[DFT (LDA)] Bi2RuNiO6 [P4/mmm, no. 123]: near-Fermi-level density of states (DOS, window half-width ≈ 0.2 eV) = 0.704 states/eV per atom, spin polarization near E_F = -14.98 %, maximum spin magnetic moment on a single atom = 0.846 Bohr magnetons
[DFT-r2SCAN] Ba4WSnO8 [P4/mmm]: reflectivity at 589 nm = 6.352 %, refractive index at 589 nm = 1.649, absorption index k at 589 nm = 0.163, refractive index at 193 nm = 2.275, absorption index k at 193 nm = 0.574
[DFT-HSE06] Ru2P2SeS [P-1, no. 2], P-1 chemical order, 36% hetero-pairs: ΔE_f = -0.70 eV/atom
[DFT-r2SCAN] TiTaNiAl5 [P4/mmm, no. 123]: ΔE_f = -0.29 eV/atom
[DFT-PBEsol] Ge5SiC4 [Imm2]: near-Fermi-level density of states (DOS, window half-width ≈ 0.2 eV) = 0.272 states/eV per atom
[PBEsol+DMFT] IrCoIn2 [P4/mmm]: highest long-lived on-site d-electron moment in the paramagnetic (PM) phase = 0.513 Bohr magnetons, maximum instantaneous local moment of a d shell = 1.437 Bohr magnetons, mass enhancement factor = 1.973
[DFT-HSE06] BaRh3Ge2 [P6/mmm, no. 191] (remark: doubtful): near-Fermi-level density of states (DOS, window half-width ≈ 0.2 eV) = 0.229 states/eV per atom
[DFT-PBEsol] BaCa3Mg4Sb4H4 [I4mm, no. 107] (remark: without LO-TO splitting): highest optical phonon frequency at Γ = 919 cm^-1
[r2SCAN+rVV10] W2TiS5Te [Cm] (remark: doubtful): conduction-band effective mass = 1.87 m_e
[r2SCAN+rVV10] Mg4Sc5Ni [P4/mmm, no. 123], +1% uniaxial strain parallel to [001]: computed band gap E_g = 0.00 eV
[DFT-PBEsol] CeRuCr [Imma, no. 74] (remark: not the ground state; doubtful): calculated density = 9.866 g/cm³, mean nearest-neighbor separation = 2.575 Å, unit cell dimension a = 4.488 Å, b-axis length = 5.683 Å, unit-cell parameter c = 7.739 Å, mean distance between the chromium site and the 6 closest atoms = 2.514 Å
[DFT-r2SCAN] BaPbAsCl [Pmm2, no. 25]: computed band gap E_g = 0.00 eV